Computed values

Calculations on Cu$_2$HgSnSe$_2$S$_2$ (Fmm2) with AM05 (remark: doubtful: it includes the strain energy of another functional's geometry) yield a Cu$_2$HgSnSe$_4$–Cu$_2$HgSnS$_4$ mixing energy (I$\bar{4}$2m endmembers as reference) of 6.111 meV atom⁻¹.